Simulation summary

2H-NiBaO₃ (space group P6₃/mmc, No. 194) by DFT (r2SCAN) → crystallographic density D_x 6.13 g cm⁻³, decomposition energy (negative if stable) -106 meV/atom, cohesive energy 5.00 eV per atom
FeMn₇ (space group Im3̄m, No. 229) by DFT (r2SCAN) → crystallographic density D_x 6.67 g cm⁻³, decomposition energy (negative if stable) 53 meV/atom, cohesive energy 3.36 eV per atom, density of states at the Fermi energy 0.94 per eV per atom
MnSr₂As₂ (space group Cmc2₁, No. 36) by r2SCAN+rVV10 → crystallographic density D_x 4.59 g cm⁻³, decomposition energy (negative if stable) 30 meV/atom, cohesive energy 3.85 eV per atom
Ca₂Sb₂S₅ (space group P2₁/c, No. 14) by r2SCAN+rVV10 → crystallographic density D_x 3.56 g cm⁻³, decomposition energy (negative if stable) 1 meV/atom, cohesive energy 4.10 eV per atom; vs expt.: density 3.52 g/cm³ (X-ray density, X-ray diffraction)
Ta₂Ge (space group Pnma, No. 62) by DFT (r2SCAN) → crystallographic density D_x 14.27 g cm⁻³, decomposition energy (negative if stable) 6 meV/atom, cohesive energy 6.98 eV per atom, density of states at the Fermi energy 0.33 per eV per atom
kesterite ZnCu₂SiTe₄ by DFT (r2SCAN) → crystallographic density D_x 5.71 g cm⁻³, cohesive energy 3.11 eV per atom; vs expt.: ZnCu2SiTe4 (tetragonal): density 5.795 g/cm³ (from X-ray cell)
Mo₃ZrB₂C₂ (space group Amm2, No. 38) by DFT (r2SCAN) → crystallographic density D_x 8.02 g cm⁻³, decomposition energy (negative if stable) 63 meV/atom, cohesive energy 6.77 eV per atom, density of states at the Fermi energy 0.32 per eV per atom
Pd₅CuSe₈ (space group F4̄3m, No. 216) by DFT (r2SCAN) → crystallographic density D_x 7.03 g cm⁻³, decomposition energy (negative if stable) 19 meV/atom, cohesive energy 3.50 eV per atom, density of states at the Fermi energy 0.50 per eV per atom
ordered CuGaTe₁.₅Se₀.₅ (space group C2, No. 5) by DFT (r2SCAN) → crystallographic density D_x 5.84 g cm⁻³, decomposition energy (negative if stable) 12 meV/atom, cohesive energy 3.24 eV per atom
InHg₂AgS₄ (space group I4̄, No. 82) by r2SCAN+rVV10 → crystallographic density D_x 6.27 g cm⁻³, decomposition energy (negative if stable) 25 meV/atom, cohesive energy 2.82 eV per atom
Nb₂SrO₄ (space group Pbcm, No. 57) by DFT (r2SCAN) → crystallographic density D_x 5.95 g cm⁻³, decomposition energy (negative if stable) 22 meV/atom, cohesive energy 6.59 eV per atom
MgCu₂SiSeS₃ (space group Cm, No. 8) by DFT (r2SCAN) → crystallographic density D_x 3.80 g cm⁻³, decomposition energy (negative if stable) 15 meV/atom, cohesive energy 3.99 eV per atom